Simulation summary

Crystal; Symmetry; System; Theory; Remark; Result
CHCHCHCHCHCH* + O* → CHCHCHCCHCH* + OH* step on the (100) surface of Rh; -; -; r2SCAN+rVV10//rev-vdW-DF2; the same calculation in rev-vdW-DF2 missed its lab check; activation barrier from the separately adsorbed reactants 1.69 eV
tantalum(IV) carbide; Fm3̄m, No. 225; sodium diffusion via vacancies, substituting for Ta, as a complex with a vacant Ta site; PBEsol on r2SCAN geometries; "not checked against measurements; activation energies built on it missed their lab check"; "migration barrier (in all three dimensions) 5.51 eV; top of the highest hop in which the guest moves (above the lowest guest-vacancy pair) 3.21 eV"
substitutional nitrogen impurity (N_O) in amorphous In-Ga-Zn-O of composition In:Ga:Zn = 4:1:1; -; mean over sites, E_F = E_c, versus ½N₂ and ½O₂; HSE06 (relaxed in HSE06); "a learned potential made the glass; not checked against measurements, and a related check on crystals missed"; formation energy (charge +1) 5.31 eV
H/Ru(0001) (1 ML, fcc hollow); -; "N atom (in C8H23N2Si; bonded to H, 2 C and Si) of reacted SiH2(NEt2)2 (turned into C8H23N2Si (with H from the slab, on Ru)), adsorbed at an areal density of 0.63/nm²"; r2SCAN ΔSCF on r2SCAN+rVV10 geometries; "its lab check passed, but had no case like this; other products may be lower"; core-level N 1s binding energy (from the Fermi level, calibrated to one measured line) 400.88 eV
YAG (yttrium aluminium garnet); -; silver atom occupying an aluminum lattice site, substitutional site 16a, coordination number 6 with O ligands, mean bond length at the site 1.92 Å; DD-RSH-CAM; -; "zero phonon line (hole capture at charge -2) 4.55 eV; relaxation energy (hole capture at charge -2) 1.46 eV; mean phonon energy (hole capture at charge -2) 61 meV; lower bound on the Huang Rhys factor (hole capture at charge -2) 24.0; classical barrier to nonradiative capture (hole capture at charge -2) 1.64 eV; emission peak if radiative (hole capture at charge -2) 3.09 eV"
MoO₂Br₂* → MoO₂Br* + Br* on I-precovered, Si-terminated tetragonal MoSi₂(112) (5.6 I/nm²); -; surface cell area 1.24 nm²; harmonic transition-state theory on optB88-vdW//rev-vdW-DF2; "the same calculation in rev-vdW-DF2 missed its lab check on clean surfaces' barriers; the surface itself rearranges; the layer rearranges into a higher form than its reference, and a lower one may exist; the search may have missed a lower arrangement of the layer; may be too fast, as any rise to the separated fragments isn't counted"; "log10 of the forward rate constant in s⁻¹ (200 °C) -0.4; log10 of the forward rate constant in s⁻¹ (300 °C) 1.9; log10 of the forward rate constant in s⁻¹ (400 °C) 3.5; log10 of the reaction probability per collision from the gas (300 °C, if the layer doesn't block it) 0.0"
S on N's site with added H near the interface of Al2O3 on GaN(0001); -; 4.1 Å into the GaN from interface 1, the Ga face, (0001), of GaN against Al2O3; HISS; "one site in one model; one charge is only metastable; its depth differs with its charge; the same calculation in HSE06 missed its lab check"; transition level above valence band of GaN (+2/+1) 4.60 eV
the gas-phase protolysis GeH3OH + H2O → GeH2(OH)2 + H2; -; -; ωB97M-V//ωB97X-D3(BJ); -; "Eckart tunneling factor at the highest transition state (100 °C) 3.8; Eckart tunneling factor at the highest transition state (200 °C) 2.1; Eckart tunneling factor at the highest transition state (300 °C) 1.6; Eckart tunneling factor at the highest transition state (400 °C) 1.4"
(101) surface of α-cristobalite SiO₂ bearing 2.4 trimethylsiloxy and 2.4 OH groups per square nanometer; -; "Si atom (in SiH2; bonded to 2 H, and to C and Si of the surface) of reacted SiH2 (turned into CH5Si (with CH3 from the slab, on Si)), adsorbed at an areal density of 0.61/nm²"; r2SCAN ΔSCF on r2SCAN+rVV10 geometries; "its lab check passed, but had no case like this; one of several forms of this termination; other products may be lower"; "core-level Si 2p3/2 binding energy (from the vacuum level of the adsorbate-free surface, calibrated to one measured line) 104.77 eV; core-level Si 2p3/2 binding-energy shift (relative to the substrate's own line) -3.08 eV; initial-state part of the Si 2p3/2 shift (relative to the substrate's own line) -2.44 eV; final-state (screening) part of the Si 2p3/2 shift (relative to the substrate's own line) -0.64 eV"
reaction of SiClI₂CH₃ with HI to form SiClI₃ and CH₄ in the gas phase; -; -; r2SCAN-D4//ωB97X-D3(BJ); the same calculation in ωB97M-V missed its lab check on activation energies; activation enthalpy at 298 K (from separated reactants, singlet path) 196.6 kJ/mol
atomic N adlayer on Si/Ti-terminated Ti₅Si₃(0001); -; surface cell area 1.44 nm²; optB88-vdW//rev-vdW-DF2; "not checked against measurements; the surface itself rearranges; a forced packing, past saturation; the program warned about an electronic state"; mean formation energy per adsorbate (20.1 per nm², against N2(g)) -1.46 eV
O vacancy with added H and F near the interface of monoclinic HfO2(001) on amorphous SiO2; -; 0.2 Å from interface 1, on the monoclinic HfO₂ side; r2SCAN; "one site in one model; the defect moves or rebonds away from this site; includes a wider rearrangement of the stack; not checked against measurements"; "passivation reaction energy (negative if exothermic) exchanging atoms with H2 molecules and F2 molecules (Fermi level at mid-gap of monoclinic HfO2) -3.81 eV; passivation reaction energy (negative if exothermic) from HF (Fermi level at mid-gap of monoclinic HfO2) -0.99 eV"